Formula & Space group & System & Theory & Result & observed \\
\hline
RbTaCl6 & No. 12 & - & HSE06 & calculated lowest direct band-gap energy E_dir 4.087 eV; hole effective mass (harmonic mean over directions) 2.084 m_0 & - \\
Sn2Pb2SSe3 & No. 156 & P = 3 GPa & PBE0 & calculated lowest direct band-gap energy E_dir 1.635 eV & - \\
2H-zinc selenide & - & +3% [11-20] uniaxial strain, lateral dimensions fixed & PBEsol & calculated lowest direct band-gap energy E_dir 1.136 eV & unstrained ZnSe (wurtzite, P63mc): band gap = 2.8 eV (300 K, direct) \\
zinc oxide & No. 186 & - & LC-ωPBE & calculated lowest direct band-gap energy E_dir 7.628 eV & ZnO (wurtzite, P63mc): band gap = 3.37 eV (bulk) \\
YZrNO2 & No. 24 & P = 8 GPa & PBEsol & calculated lowest direct band-gap energy E_dir 2.639 eV & - \\
Sc3CuSiS7 & No. 173 & +1.12% shear, axes [1-100] and [11-20] & PBEsol & calculated lowest direct band-gap energy E_dir 1.563 eV & - \\
LaYO3 & Imma & -1% biaxial strain in the (100) plane & r2SCAN & calculated lowest direct band-gap energy E_dir 4.455 eV & - \\
HfTiFe3Sb2 & No. 160 & - & HSE06 & calculated lowest direct band-gap energy E_dir 1.831 eV; median of the optical transition energies 3.769 eV & - \\